Computed values

Calculations on InGaN$_2$ [P3m1] (+0.5% biaxial strain in the (10-10) plane) with GFN1-xTB (tight binding) yield a volume of 15 Å³/atom.